Calculated properties

| crystal | space group | method | remark | alloy formation energy referenced to the Im3̄m phases of vanadium and zirconium [meV per atom] |
|---|---|---|---|---|
| V₃Zr | No. 225 | WC | doubtful: it includes the strain energy of another functional's geometry | 168.7 |